First-principles data

1. Fe4Ge2Ni in R-3m, rhombohedral: r2SCAN + spin-orbit coupling spin magnetization 1.40 T
2. IrLa6Te2 in P-62m, hexagonal: r2SCAN+rVV10 (remark: metallic, and in good metals electrons carry most of the heat) B/G 1.79, longitudinal wave velocity 3.43 km/s, vt 1.94 km/s, average sound velocity 2.16 km/s, Debye temperature θD 206 K, theoretical minimum κL 0.42 W/mK
3. AgCoNNi2 in P4/mmm, tetragonal: DFT-r2SCAN n(N 2p) per atom summed over filled states 4.3, EF-referenced center of mass of the occupied N 2p partial DOS -6.50 eV
4. FrAlS2 in C2/c: r2SCAN+rVV10 electric field gradient (EFG) Vzz at sulfur nuclei -5.24 ×10²¹ V/m², asymmetry parameter of the electric field gradient at S 0.36, S NQCC (absolute value) 8.79 MHz, highest zero-field quadrupole resonance frequency of the S nuclei 4.49 MHz
5. ordered KBa0.5Sr0.5Cl3 in P21/c, monoclinic: r2SCAN+rVV10 n(K 3p) per atom summed over filled states 6.0, DOS-weighted average of E − E_VBM over occupied K 3p states -11.00 eV, n(Ba 5p) per atom summed over filled states 6.0, DOS-weighted average of E − E_VBM over occupied Ba 5p states -10.04 eV, n(Cl 3p) per atom summed over filled states 5.8, DOS-weighted average of E − E_VBM over occupied Cl 3p states -0.67 eV
6. Ti6GaAs2 in P-62m: DFT-r2SCAN bulk modulus K 141 GPa
7. NpPb2Rb3Te6 in C2/m, monoclinic: r2SCAN+rVV10 n(Rb 4p) per atom summed over filled states 6.0, EF-referenced center of mass of the occupied Rb 4p partial DOS -11.05 eV, n(Pb 6s) per atom summed over filled states 1.9, EF-referenced center of mass of the occupied Pb 6s partial DOS -7.16 eV, n(Pb 6p) per atom summed over filled states 1.8, n(Np 6d) per atom summed over filled states 2.3
8. Na5PuO6 in C2/m: DFT-HSE06 theoretical minimum direct energy gap 3.47 eV